We ran r²SCAN on NiZnSb in F-43m (remark: not checked against measurements) and found that its square of the Drude plasma energy, (ħω_p)² is 45.9 eV².

We ran HSE06 on Ba at the W position in 2H-tungsten diselenide in P63/mmc and found that its upper limit of the stable charge-state range is 0.00 e and its minimum stable charge state is -2 e.

When the gas-phase reaction MnCp(C2H4)(CO)2 → MnCp(C2H4)(CO) + CO is calculated with PBE0-D3(BJ) (remark: this method missed its lab check), the BDE at 298 K is 143.7 kJ mol⁻¹ and the ΔrS(298 K, 1 bar) is 181 J/(mol K).

When Ni on Cu's site in CuAl in C2/m (the 2a Cu site, cell with β = 125°) is calculated with r²SCAN, the relaxation volume V_rel calculated with a supercell of 240 lattice sites is -2.3 Å3, the minimum interatomic distance between the defect atom and Al is 2.44 Å and the Bader net charge of the nickel atom forming the defect is -1.89 e.

When ScCu4Sn in F-43m (r2SCAN structure) is calculated with r²SCAN with spin–orbit coupling + Boltzmann transport with a constant relaxation time (remark: the same calculation in r2SCAN missed its lab check on Hall coefficients for a constant mean free path; the lattice has imaginary phonons at 295 K in one or more functionals), the ordinary low-field Hall coefficient RH at 295 K (negative for electrons) is -3.58 ×10⁻¹⁰ m³/C.

When the SiCl4/anatase TiO2(001) adsorption system with a bare substrate (coverage 0.78 per nm², intact) is calculated with r²SCAN+rVV10 (remark: the real surface's reconstruction is left out; at best metastable, as a reacted form is lower in r2SCAN+rVV10), the deformation energy of the surface is 1.62 eV, the adsorbate distortion energy is 3.11 eV, the adsorbate-surface interaction energy relative to the deformed fragments is -6.70 eV, the nonlocal dispersion contribution to the adsorption energy is -0.43 eV, the zero-point energy change upon adsorption (ΔZPE) is 0.03 eV and the highest normal-mode wavenumber of the adsorbate in the harmonic approximation is 895 1/cm.

We ran r²SCAN+rVV10 on the band of the twist of CH2 bonded to C and Si (mixed with the rock of CH3 bonded to C; the lower in wavenumber of 2 such; one mode per cell) at the reacting site after the step N-H* + Si(nPr)Cl3 → N-Si(nPr)Cl2* + HCl on β-Si3N4(0001) covered with NH2 (6.0 nm⁻²) and NH (6.0 nm⁻²) (1.5 nm² cell) (remark: not checked against measurements; the product may have lower forms) and found that its integrated IR absorption intensity per cell, polarised along the surface normal is 6.2 km/mol.

When N-decorated O vacancy near the interface of amorphous Al2O3 on amorphous InGa3Zn2O8 (4.9 Å into the amorphous InGa3Zn2O8 from interface 1) is calculated with HSE06 (remark: one site in one model), the spin-only total magnetic moment of the supercell, charge state 0 is 1 μB, the shortest interatomic distance from the N atom to a bonded neighbour, Ga, charge state 0 is 1.925 Å, the IAO charge of the N atom, charge state 0 is -0.80 e and the largest Hirshfeld-projected spin on any one atom, an N atom, charge state 0 is 0.78 μB.

When interstitial Na in silicon (Si) (charge +1, atom: Si with 4 Si at 2.32 to 2.44 Å and 1 Na at 2.50 Å, 2.5 Å from the defect) is calculated with r²SCAN ΔSCF (remark: such values missed their lab check; one k-point can split like atoms by about 0.3 eV; the frozen core may make Si's shifts 10 to 20% too large), the Si 2p core-level shift (CLS) referenced to the ideal bulk crystal is 0.50 eV, the Si 2p initial-state CLS vs. defect-free bulk is 0.56 eV and the final-state contribution to the Si 2p core-level shift relative to the perfect crystal is -0.06 eV.

We ran r²SCAN on InGaZnO4 (R3m) with Se on 2.78% of the O sites (1.4×10²¹ cm⁻³) (crystal with Ga and Zn in separate layers, periodic array of neutral dopants, site beside 1 Ga and 3 Zn, at the undoped r2SCAN lattice, site symmetry m, no spin-orbit coupling) (remark: not checked against measurements; another form is close in energy, and other methods may prefer it) and found that its CB velocity ratio (doped/undoped, corrected for zone folding, at the EF expected for 1 e⁻ per dopant) is 1, its spectral weight of the unfolded conduction band at the hypothetical EF for n = N_dopant is 95 %, its Se-projected weight of the conduction band at the EF expected for one electron per dopant is 1.8 % and its pre-doping CB weight on the replaced atom at EF for 1 e⁻ per dopant is 1.2 %.

We ran LAK on r²SCAN geometries on an O atom (bonded to 2 In and 1 Ga; 2.55 Å from the defect) at interstitial H (charge -1; as H on metal; nearest metals Ga at 1.5 Å, Ga at 2.1 Å, In at 2.8 Å, Ga at 2.8 Å and In at 2.9 Å) in non-crystalline In-Ga oxide of metal composition In:Ga = 1:2 (remark: such values missed their lab check; a learned potential made the glass; usually not the lowest form at this charge) and found that its NQCC C_Q for ¹⁷O is 4.99 MHz.

When a random atom in amorphous In-Ga-Zn oxide (In:Ga:Zn = 4:2:3) (defect-free) is calculated with HSE06 ΔSCF on r²SCAN geometries (remark: not checked against measurements; a learned potential made the glass), the mean Ga 2p core-level binding-energy shift over 12 sites (relative to the Ga mean in the defect-free film) is -0.08 eV, the ΔBE(Ga 2p) relative to the Ga mean in the defect-free film (min of 12 sites) is -0.61 eV, the Ga 2p BE shift vs. the defect-free film's Ga mean (highest of 12 sites) is 0.30 eV, the 1σ scatter in ΔEB(Ga 2p) over 12 sites is 0.26 eV, the site-averaged Ga 2p CLS in 4-fold oxygen coordination (9 sites, site BE minus mean Ga BE in the defect-free film) is -0.10 eV and the site-averaged Ga 2p CLS in 5-fold oxygen coordination (3 sites, site BE minus mean Ga BE in the defect-free film) is -0.01 eV.